DFT results

Cu₃AsS₄ (P4̄3m, #215) was studied in r2SCAN, where its modulus of rigidity (G) equals 31 GPa and its Young's modulus E equals 83 GPa. When Cu3AsS4 (phase not stated) is measured, the shear modulus is 47.5 GPa (298 K, ultrasound) and the Young's modulus is 132 GPa (298 K). Within r2SCAN, the calcium aluminum hafnium oxide Ca₂Al₂Hf₂O₉ (Pbcn, #60) is found to have a modulus of rigidity (G) of 70 GPa and a Young's modulus E of 178 GPa.